First-principles data

PBEsol run on α-cristobalite SiO2(101) with 4.9 single silanols per nm², band of the Si-O stretch of OH bonded to Si (mixed with the motion of the slab's own bonds; the higher in wavenumber of 2 such; one mode per cell) at the reacting site before the step O-HfCl3* + H2O → O-HfCl2(OH)* + HCl (earlier: HfCl4 binds at O-H and loses Cl as HCl), 1.6 nm² cell (remark: not checked against measurements) finished: infrared intensity (per cell, field normal to the surface) = 1.5 km/mol
rev-vdW-DF2 run on dimerized Si(100) slab (2×1 reconstruction, one terminal H per dimer atom), band of the C-C stretch of CH3 bonded to C (mixed with the rock of CH3 bonded to C; skeletal bend at C bonded to three C and N; the highest in wavenumber of 3 such; 4 modes per cell) at the reacting site after the step Si-H* + Mo(NtBu)2(NMe2)2 → Si-Mo(NtBu)2(NMe2)* + HNMe2, 1.2 nm² cell (remark: not checked against measurements; the product may have lower forms) finished: infrared intensity (per cell, field normal to the surface) = 8.6 km/mol
PBEsol run on amorphous InGaZnO4 surface with 6.9 OH groups per nm², band of the Mo-O stretch of O bonded to Ga and Mo (mixed with the Ga-O stretch of O bonded to Ga and Mo; bend of OH bonded to two Zn; one mode per cell) at the reacting site before the step O-H* + O-MoO2Cl* → (O)2MoO2* + HCl (earlier: MoO2Cl2 binds at O-H and loses Cl as HCl), 1.2 nm² cell (remark: not checked against measurements; one small patch, and a learned potential made the glass; rough, from few k-points) finished: infrared intensity (per cell, summed over both in-plane directions) = 770 km/mol
rev-vdW-DF2 run on β-phase Si3N4 (0001) surface with areal densities of 6.0 NH2/nm² and 6.0 NH/nm², band of the free N-H stretch of hydrogen-bonded NH2 bonded to Si (one mode per cell) at the reacting site after the step N-HfCl2(NH2)* + NH3 → N-HfCl(NH2)2* + HCl (earlier: HfCl4 binds at N-H and loses Cl as HCl, then NH3 replaces the grafted group's Cl with NH2, releasing HCl), 1.5 nm² cell (remark: not checked against measurements; the product may have lower forms) finished: infrared intensity (per cell, field normal to the surface) = 0.9 km/mol
rev-vdW-DF2 run on Cu(111) (clean), band of the antisymmetric Mo-O stretch of O bonded to Cu and Mo (one mode per cell) at the reacting site after the step MoO2Cl2 → MoO2Cl* + Cl*, 0.9 nm² cell (remark: not checked against measurements; the product may have lower forms) finished: infrared intensity (per cell, field normal to the surface) = 0.1 km/mol
PBEsol run on hydroxylated α-Al2O3(0001), with 15.3 bridging OH per nm², band of the bend of OH bonded to two Al and Ti (mixed with the bend of OH bonded to two Al; the highest in wavenumber of 4 such; one mode per cell) at the reacting site after the step O-SiMe3* + TiCl4 → O-TiCl3* + SiMe3Cl (earlier: SiMe3(NMe2) binds at O-H and loses NMe2 as HNMe2), 1.4 nm² cell (remark: not checked against measurements; the product may have lower forms) finished: infrared intensity (per cell, field normal to the surface) = 2.7 km/mol
r²SCAN+rVV10 run on Au(111) (clean), band of the rock of CH3 bonded to N (mixed with the antisymmetric N-C stretch of CH3 bonded to N; the 4th highest in wavenumber of 4 such; one mode per cell) at the reacting site after the step SiMe3(NMe2) → SiMe3* + NMe2*, 1.2 nm² cell (remark: not checked against measurements; the real surface's full reconstruction is left out; the product may have lower forms) finished: infrared intensity (per cell, field normal to the surface) = 0.0 km/mol
r²SCAN+rVV10 run on Si0.5Ge0.5(100) surface with OH on the dimer Si and H on the dimer Ge, in a zigzag pattern along each row, band of the symmetric C-H stretch of CH3 bonded to Si (3 modes per cell) at the reacting site after the step O-H* + SiMe3(NMe2) → O-SiMe3* + HNMe2, 1.2 nm² cell (remark: not checked against measurements; one random arrangement of the alloy; the product may have lower forms) finished: infrared intensity (per cell, field normal to the surface) = 3.3 km/mol
r²SCAN+rVV10 run on dimerized Ge(100) slab (2×1 reconstruction, one terminal H per dimer atom), band of the Ge-N stretch of N bonded to two C and Ge (mixed with the skeletal bend at N bonded to two C and Ge; the higher in wavenumber of 2 such; one mode per cell) at the reacting site after the step Ge-H* + Hf(NEtMe)4 → Ge-NEtMe* + HfH(NEtMe)3, 1.3 nm² cell (remark: not checked against measurements; the product may have lower forms) finished: infrared intensity (per cell, field normal to the surface) = 5.3 km/mol
rev-vdW-DF2 run on hydroxylated monoclinic HfO2(-111), with 2.3 terminal OH and 2.3 bridging OH per nm², band of the Hf-O stretch of OH bonded to Hf (mixed with the torsion of OH bonded to Hf; one mode per cell) at the reacting site before the step O-H* + AlEt3 → O-AlEt2* + C2H6, 1.3 nm² cell (remark: not checked against measurements) finished: infrared intensity (per cell, field normal to the surface) = 17 km/mol
PBEsol run on hydroxylated monoclinic ZrO2(001), with 7.5 bridging OH per nm², band of the antisymmetric C-H stretch of CH3 bonded to Si (6 modes per cell) at the reacting site after the step O-H* + SiMe3(NMe2) → O-SiMe3* + HNMe2, 1.1 nm² cell (remark: not checked against measurements; the product may have lower forms) finished: infrared intensity (per cell, field normal to the surface) = 12 km/mol
rev-vdW-DF2 run on Co(0001) (clean), band of the bend of NH bonded to C and two Co (mixed with the bend of CH bonded to two C; the highest in wavenumber of 3 such; one mode per cell) at the reacting site after the step aniline → NHPh* + H* (aniline dissociates at a bond to H), 0.8 nm² cell (remark: not checked against measurements; the product may have lower forms) finished: infrared intensity (per cell, field normal to the surface) = 0.4 km/mol
r²SCAN+rVV10 run on Ru(0001) (clean), band of the rock of CH3 bonded to N (mixed with the antisymmetric N-C stretch of CH3 bonded to N; the 3rd highest in wavenumber of 3 such; 2 modes per cell) at the reacting site after the step SiMe3* → SiMe2* + Me* (earlier: SiMe3(NMe2) dissociates at its bond to NMe2), 1.0 nm² cell (remark: not checked against measurements; the product may have lower forms) finished: infrared intensity (per cell, field normal to the surface) = 0.0 km/mol
r²SCAN+rVV10 run on hydroxylated hexagonal La2O3(0001), with 10.0 OH per nm², band of the O-H stretch of weakly hydrogen-bonded OH bonded to two La (one mode per cell) at the reacting site before the step O-H* + HfCl4 → O-HfCl3* + HCl, 1.2 nm² cell (remark: not checked against measurements; one of several forms of this termination) finished: infrared intensity (per cell, field normal to the surface) = 0.1 km/mol
rev-vdW-DF2 run on W(110) (clean), band of the in-plane vibration of H bonded to three W (mixed with the up-and-down vibration of H bonded to three W; the higher in wavenumber of 2 such; one mode per cell) at the reacting site before the step Cl* + H* → HCl (earlier: HCl dissociates at a bond to H), 1.1 nm² cell (remark: not checked against measurements) finished: infrared intensity (per cell, field normal to the surface) = 0.2 km/mol
r²SCAN+rVV10 run on (111)-oriented bixbyite Y2O3 with a hydroxylated surface (bridging OH: 3.1 nm⁻²), band of the Si-O stretch of O bonded to Si and two Y (one mode per cell) at the reacting site after the step O-H* + SiMe3(NMe2) → O-SiMe3* + HNMe2, 1.9 nm² cell (remark: not checked against measurements; the product may have lower forms) finished: infrared intensity (per cell, field normal to the surface) = 160 km/mol